## a single Mn adatom at an A step (with a square microfacet) of Au(111)
transition-state theory on r2SCAN+rVV10 results
remark: this method missed its lab check on barriers; only a scale, as the barrier is under 3 kT
intralayer hop rate per path on the terrace, 25 °C: 7.9e+10 s⁻¹
intralayer hop rate per path on the terrace, 100 °C: 1.4e+11 s⁻¹
intralayer hop rate per path on the terrace, 250 °C: 2.8e+11 s⁻¹
intralayer hop rate per path on the terrace, 400 °C: 4.1e+11 s⁻¹

## one Mn adatom at the triangular-microfaceted B step of the Mg(0001) surface
transition-state theory on PBEsol with r2SCAN+rVV10's prefactor results
remark: the same calculation in r2SCAN+rVV10 missed its lab check on barriers; only a scale, as the barrier is under 3 kT
intralayer hop rate per path on the terrace, 25 °C: 4.2e+11 s⁻¹
intralayer hop rate per path on the terrace, 100 °C: 5.1e+11 s⁻¹
intralayer hop rate per path on the terrace, 250 °C: 6.2e+11 s⁻¹
intralayer hop rate per path on the terrace, 400 °C: 7e+11 s⁻¹

## one Ta adatom at the triangular-microfaceted B step of the Hf(0001) surface
transition-state theory on r2SCAN+rVV10 with PBEsol's prefactor results
remark: this method missed its lab check on barriers; the adatom is metastable, as it's lower once it enters or rearranges the surface; the slab's magnetism may be an artefact; only a scale, as the barrier is under 3 kT
intralayer hop rate per path on the terrace, 100 °C: 8.2e+10 s⁻¹
intralayer hop rate per path on the terrace, 250 °C: 1.8e+11 s⁻¹
intralayer hop rate per path on the terrace, 400 °C: 2.8e+11 s⁻¹

## one Ir adatom at the triangular-microfaceted B step of the Ag(111) surface
transition-state theory on PBEsol with r2SCAN+rVV10's prefactor results
remark: the same calculation in r2SCAN+rVV10 missed its lab check on barriers; the adatom is metastable, as it's lower once it enters or rearranges the surface; functionals disagree on its spin
intralayer hop rate per path on the terrace, 25 °C: 2.3e+10 s⁻¹
intralayer hop rate per path on the terrace, 100 °C: 5e+10 s⁻¹